DFT results

With HISS, we obtain for a (100) surface slab of HfZrMo (approximately 8 Å thick, with Ti on the outermost Zr sites) a work function of 3.3 eV.
Calculations on a neutral molybdenum vacancy defect (Vac$_\text{Mo}$) in MoMnCo$_2$ in P4/mmm (32-atom simulation cell, with respect to the elemental phases) with MACE-MPA-0 (machine-learned potential) yield a formation energy of 2.0 eV.
With LDA, we obtain for Mg3Ru in I4/mmm a density of states within about 0.4 eV of the Fermi level of 0.568 states/eV per atom.
Calculations on antimony telluride iodide in C2/m with HISS yield a calculated widest gap near the Fermi level of 1.395 eV and a calculated gap between filled and empty levels of 1.395 eV. Experiment gives SbTeI (phase not stated) an optical gap of 1.25 eV (along c, light polarised E parallel to c).
Calculations on the (11-20) surface of BaLa2Co in P-3m1 (4.1 Å film) with r²SCAN yield a density of states within about 0.2 eV of the Fermi level of 1.440 states/eV per atom.
With PBEsol, we obtain for Ag$_5$Cu$_3$ in R$\bar{3}$m a density of states within about 0.4 eV of the Fermi level of 0.282 states/eV per atom.
With PBEsol+DMFT, we obtain for a substitutional mercury impurity at the gallium site (Hg$_\text{Ga}$) in Ta$_2$Fe$_3$Ga in P6$_3$/mmc (substituted fraction x = 1/6) a largest lasting moment of a d shell in the paramagnet of 1.102 μB and a largest instantaneous moment of a d shell of 2.046 μB.
With r2SCAN+SOC, we obtain for a substitutional chlorine impurity at the sulfur site (Cl$_\text{S}$) (site 1 of 3) in PdNb$_2$S$_6$ in C2/m (dopant: Cl, 8.33%) a density of states within about 0.4 eV of the Fermi level of 0.211 states/eV per atom.
With PBEsol, we obtain for ordered Mg$_{0.5}$Zn$_{0.25}$Hg$_{0.25}$Se$_{0.5}$Te$_{0.5}$ in Amm2 a volume of 29 Å³ per atom.
With PBEsol, we obtain for Ni$_5$Pt$_3$Sn$_8$ in C2/m a calculated band gap of 0.0 eV.
With PET-MAD-S 1.6 (machine-learned potential), we obtain for the (001) surface of VSn in I4/mmm (7.4 Å film) a surface energy of 0.6 J/m².
With r²SCAN, we obtain for Ga$_2$AlAsTe$_2$S in Cm a formation energy of -0.6 eV per atom.
Calculations on Mg8Ag2In in Imm2 with PBEsol yield a density of states within about 0.4 eV of the Fermi level of 0.341 states/eV per atom.
With HISS, we obtain for the (010) facet of Ti$_2$CoNiSi$_2$ in Pmc2$_1$ (slab thickness = 6.9 Å) a work function of 3.8 eV.
Calculations on Hf$_3$AlC in Cmcm with v2-sregTM yield a density of states within about 0.4 eV of the Fermi level of 0.542 states/eV per atom.
With PBEsol, we obtain for the (110) facet of Fr$_3$IrF$_6$ in Fm$\bar{3}$m (slab thickness = 10.2 Å) an electron affinity of 2.0 eV.
Calculations on Cs$_2$CaZn$_2$Se$_4$ in C2/m with PBEsol yield a transverse speed of sound in a polycrystal of 1.883 km/s and an elastic Debye temperature of 203.2 K.
Calculations on Ti$_2$VPd in Ama2 with PET-OMAD-S (machine-learned potential) yield a volume of 15 Å³ per atom.
Calculations on the (110) facet of MgLaAgIn in F$\bar{4}$3m (slab thickness = 10.3 Å) with HSE06 yield a work function of 3.5 eV.
Calculations on the (100) facet of LaSc$_2$Rh$_9$ in C2/m (slab thickness = 12.6 Å) with vdW-DF3-opt2 (remark: doubtful: it includes the strain energy of another functional's geometry) yield a surface energy of 2.1 J/m².
With PBEsol, we obtain for neutral lithium on the iron site (Li$_\text{Fe}$) (site 2 of 2) in Li$_4$Fe$_3$CoO$_8$ in C2/m (simulation box of 32 atoms) (remark: doubtful: the cells may be in different spin or electronic states, so their differences needn't come from the stated change) a density of states within about 0.4 eV of the Fermi level of 0.424 states/eV per atom, a spin polarisation near the Fermi level of -89.28 %, a net spin moment of the cell of 7 μB and a largest spin moment on one atom of 1.178 μB.
With PBEsol, we obtain for the (110) facet of Sc$_6$Se$_5$ in C2/m (slab thickness = 10.8 Å) a calculated band gap of 0.0 eV.
With r²SCAN, we obtain for an ultrathin sheet of ZnMoF$_6$ a lattice constant a of 6.310 Å, a lattice constant b of 7.954 Å and a height between the outermost atoms of 2.470 Å.
With PBEsol, we obtain for the (010) facet of Ba$_2$Pt$_2$In in C2/c (slab thickness = 9.3 Å) a surface energy of 0.8 J/m².
Calculations on Li$_2$TiN$_2$ in P$\bar{3}$m1 with HSE12s yield a calculated band gap of 2.1 eV.
Calculations on a substitutional silver impurity at the germanium site (Ag$_\text{Ge}$) in cristobalite-type germanium oxide in P4$_1$2$_1$2 (substituted fraction x = 1/8) with TM yield a net spin moment of the cell of 1 μB and a largest spin moment on one atom of 0.183 μB.
With HSE06, we obtain for a substitutional zinc impurity at the gallium site (Zn$_\text{Ga}$) in LaCo$_4$Ga in P$\bar{6}$m2 (substituted fraction x = 1/6) (remark: doubtful: the cells may be in different spin or electronic states, so their differences needn't come from the stated change) a density of states within about 0.4 eV of the Fermi level of 0.405 states/eV per atom, a spin polarisation near the Fermi level of -29.51 %, a net spin moment of the cell of 36.56 μB and a largest spin moment on one atom of 1.924 μB.
Calculations on a neutral indium vacancy defect (Vac$_\text{In}$) (site 1 of 4) in In$_4$Al$_3$Sb$_7$ in Cm (simulation box of 42 atoms) with r²SCAN (remark: doubtful: the moment doesn't fit the electron count, so bands are partly filled on this k-mesh) yield a net spin moment of the cell of 0.556 μB and a largest spin moment on one atom of 0.092 μB.
With PBEsol, we obtain for V4ZnC2S in P-6m2 a density of states within about 0.2 eV of the Fermi level of 0.672 states/eV per atom, a shear modulus (Hill average) of 124.6 GPa, a Young's modulus (Hill average) of 306.2 GPa, an elastic constant C11 of 365.6 GPa, an elastic constant C12 of 85.08 GPa and an elastic constant C13 of 126.2 GPa.
Calculations on a neutral Sn-on-As antisite (site 1 of 2) in Sn2AsTe in P-3m1 (36-atom cell, from the pure elements) with PBEsol yield a formation energy of 0.1 eV.
With r2SCAN+SOC, we obtain for a neutral magnesium vacancy defect (Vac$_\text{Mg}$) in Mg$_2$Y$_2$Cu in C2/c (30-atom simulation cell, with respect to the elemental phases) (remark: doubtful: it includes the strain energy of another functional's geometry) a formation energy of 1.3 eV.
Calculations on Sr2GeAs2 in P21/c with r²SCAN yield a formation energy of -1.0 eV per atom.